Simulation summary

* 3R-TaS2: OFR2 density of states within about 0.4 eV of the Fermi level 0.633 states/eV per atom
* HfMn2AsP (P4/mmm), 1/1 SL: vdW-DF-cx density of states within about 0.4 eV of the Fermi level 0.797 states/eV per atom
* V4Cr (R-3m): SCAN density of states within about 0.4 eV of the Fermi level 1.292 states/eV per atom
* Sc8FeRuCo2 (P21212), 2/2 SL: HSE06 hybrid DFT density of states within about 0.4 eV of the Fermi level 0.681 states/eV per atom
* Zr2WSiGe (Pmc21), 2 + 2 superlattice: MGGAC density of states within about 0.4 eV of the Fermi level 0.315 states/eV per atom
* Yb2PdPtSb2 (Pmn21), 2 + 2 superlattice: optB88-vdW density of states within about 0.4 eV of the Fermi level 0.688 states/eV per atom
* ordered InSe0.5S0.5 (P4/mmm), 3/3 SL: r2SCAN meta-GGA density of states within about 0.4 eV of the Fermi level 0.429 states/eV per atom
* Sc4CuAuZnAl (R3m), 1/1 SL: DFT-LDA density of states within about 0.4 eV of the Fermi level 0.907 states/eV per atom
* La4PTeSe2 (P2/m): BEEF-vdW density of states within about 0.4 eV of the Fermi level 0.591 states/eV per atom
* Nb3In (Pm-3n): r2SCAN meta-GGA density of states within about 0.4 eV of the Fermi level 1.265 states/eV per atom
* NbSeS (R3m), 1/1 SL: GFN1-xTB (tight binding) (remark: doubtful: it relaxed to a cell whose proportions differ from the given one's by over 8%) density of states within about 0.4 eV of the Fermi level 1.094 states/eV per atom, shear modulus (Hill average) 25.81 GPa, Young's modulus (Hill average) 68.84 GPa, elastic constant C11 89.91 GPa, elastic constant C12 45.48 GPa, elastic constant C13 43.24 GPa
* Ba2Cu2BiAs (P-6m2), 1/1 SL: HSE06 hybrid DFT density of states within about 0.4 eV of the Fermi level 0.127 states/eV per atom